First-principles data

| Formula | System | Theory | Remark | Φ_n (P pointing away from the interface) [eV] | φ_Bn at the interface where P points from the film into the electrode [eV] | φ_Bp at the interface where P points from the electrode into the film [eV] | Hole SBH at the interface on the head side of the polarization vector [eV] |
|---|---|---|---|---|---|---|---|
| a shorted capacitor of polar (Pca21) HfO2 (001) between Pt(111) electrodes | 8 cation planes thick, fcc Pt strained to fit the film, abrupt single-domain model, polarization counted from cubic fluorite | HSE06 band edges on the r2SCAN+rVV10 line-up | this method missed its lab check; the electrode is strained by up to 6.2%; an electrode reconstructed | 3.52 | 3.77 | 2.64 | 2.39 |